Calculated properties

adsorbed Ru(cyclo-C(CH2CH3)CCHCHCH) on the (10-15) facet of ruthenium / rev-vdW-DF2 / net adsorbate charge (Bader partitioning of the electron density) -0.43 e / adsorption-induced work function change at a coverage of one adsorbate per 1.35 nm² -0.64 eV / upper end of the adsorbate's harmonic vibrational spectrum 3082 cm⁻¹
Mo(CO)6 adsorbed on β-Si3N4(0001) with 6.0 NH2 and 6.0 NH per nm², coverage 0.67 per nm², intact / r2SCAN+rVV10 / Bader net charge on the adsorbed molecule or its fragments -0.03 e / vacuum level shift upon adsorption 0.10 eV
F atom adsorbed on Ir(211) at a F precoverage of 14.6 nm⁻², periodic surface cell of 1.09 square nanometres / rev-vdW-DF2 (remark: the layer rearranges into a higher form than its reference, and a lower one may exist; the layer has a lower arrangement that the search missed) / net adsorbate charge (Bader partitioning of the electron density) -0.47 e / adsorption-induced work function change 0.07 eV / upper end of the adsorbate's harmonic vibrational spectrum 553 cm⁻¹
acetic acid adsorbed on α-cristobalite SiO2(101) with 2.4 OSiMe3 and 2.4 OH per nm², coverage 0.61 per nm², intact / r2SCAN+rVV10 (remark: distant slab atoms move, so it may depend on the cell's size; one of several forms of this termination; at best metastable, as a reacted form is lower in r2SCAN+rVV10) / Bader net charge on the adsorbed molecule or its fragments -0.01 e / vacuum level shift upon adsorption -0.19 eV
Ru(CH3)Cl(CO)3 adsorbed on Al-terminated RuAl(100) / rev-vdW-DF2 (remark: some starts fell apart, so it may be short-lived) / net adsorbate charge (Bader partitioning of the electron density) -1.81 e / adsorption-induced work function change at a coverage of one adsorbate per 1.07 nm² 0.89 eV / upper end of the adsorbate's harmonic vibrational spectrum 3016 cm⁻¹
N,N'-diisopropylacetamidine adsorbed on hydroxylated α-Al2O3(0001), with 15.3 bridging OH per nm², coverage 0.73 per nm², intact / r2SCAN+rVV10 / Bader net charge on the adsorbed molecule or its fragments 0.02 e / vacuum level shift upon adsorption -0.07 eV
adsorbed Si2H6 on bare Cu(111), molecular adsorbate, areal density 1.14 nm⁻² / r2SCAN+rVV10 (remark: partly dissociated, with a bond stretched by over 18%; at best metastable, as a reacted form is lower in r2SCAN+rVV10; some Bader basins are ill defined) / Bader net charge on the adsorbed molecule or its fragments -0.04 e
CCCHCHCH ring adsorbed on Al/Ir-terminated IrAl(110) / rev-vdW-DF2 / net adsorbate charge (Bader partitioning of the electron density) -1.35 e / adsorption-induced work function change at a coverage of one adsorbate per 1.02 nm² -0.25 eV / upper end of the adsorbate's harmonic vibrational spectrum 3134 cm⁻¹
CCCHCH(O)O adsorbed on the W(110) surface / rev-vdW-DF2 / net adsorbate charge (Bader partitioning of the electron density) -2.70 e / adsorption-induced work function change at a coverage of one adsorbate per 1.14 nm² -0.35 eV / upper end of the adsorbate's harmonic vibrational spectrum 3042 cm⁻¹
C2H6 on pristine cubic (bixbyite) In2O3(111), molecular adsorbate, areal density 0.56 nm⁻² / r2SCAN+rVV10 / Bader net charge on the adsorbed molecule or its fragments 0.01 e / vacuum level shift upon adsorption -0.20 eV
H adatom on Mo(110) precovered with 11.4 O atoms per nm², periodic surface cell of 1.75 square nanometres / rev-vdW-DF2 (remark: the layer has a lower arrangement that the search missed) / net adsorbate charge (Bader partitioning of the electron density) -0.38 e / adsorption-induced work function change 0.00 eV / upper end of the adsorbate's harmonic vibrational spectrum 1254 cm⁻¹
atomic N adsorbed on fluorinated monoclinic ZrO2(-111), with 18.0 F per nm², coverage 0.75 per nm² / r2SCAN+rVV10 (remark: distant slab atoms move, so it may depend on the cell's size; the surface is metastable, as it has a lower form; a bond of the surface opens) / Bader net charge on the adsorbed molecule or its fragments -0.42 e / vacuum level shift upon adsorption -0.48 eV / absolute Hirshfeld spin moment of the adsorbate 0.64 μB
S* on a-HfO2, OH density 6.7 nm⁻², surface coverage 0.84 /nm² / r2SCAN+rVV10 (remark: one small patch, and a learned potential made the glass; a bond of the surface opens) / Bader net charge on the adsorbed molecule or its fragments -0.23 e / vacuum level shift upon adsorption 0.06 eV / absolute Hirshfeld spin moment of the adsorbate 0.00 μB
CN bound to the silicon-terminated (10-11) face of hexagonal-phase MoSi2 / rev-vdW-DF2 (remark: the surface itself rearranges) / net adsorbate charge (Bader partitioning of the electron density) -1.01 e / adsorption-induced work function change at a coverage of one adsorbate per 1.07 nm² 0.01 eV / upper end of the adsorbate's harmonic vibrational spectrum 1801 cm⁻¹
HfCp(NMe2)3 adsorbed on bare RuO2(110), molecular adsorbate, areal density 0.85 nm⁻² / r2SCAN+rVV10 (remark: the slab's magnetism is unchecked; the slab's magnetism is probably much exaggerated; at best metastable, as a reacted form is lower in r2SCAN+rVV10) / Bader net charge on the adsorbed molecule or its fragments 1.14 e / work function change upon adsorption -1.68 eV / absolute Hirshfeld spin moment of the adsorbate 0.94 μB
Si(OEt)4 adsorbed on bare rutile TiO2(110), molecular adsorbate, areal density 0.87 nm⁻² / r2SCAN+rVV10 (remark: at best metastable, as a reacted form is lower in r2SCAN+rVV10) / Bader net charge on the adsorbed molecule or its fragments 0.10 e / vacuum level shift upon adsorption -1.05 eV